With r²SCAN+rVV10, we obtain for monoclinic Ga$_{2}$Te$_{3}$ [Cc] a volumetric mass density of 5.52 g/cm3, a signed distance to the hull of all other phases (positive above) of -3 meV atom⁻¹ and an E$_{coh}$ of 3.08 eV atom⁻¹. Measurements on Ga2Te3 (F-43m) find a cohesive energy of 3.04 eV per atom (heats of formation). Measurements on Ga2Te3 (zinc blende, F-43m) find a density of 5.57 g/cm³.
With HSEsol, we obtain for monoclinic ordered In$_{0.25}$Al$_{0.75}$Te [Cm] an optical permittivity ε$_{opt}$ of 7.61, a lowest zone-center optical phonon frequency of 15 cm^-1 and a maximum zone-center phonon frequency with LO-TO splitting of 441 cm^-1.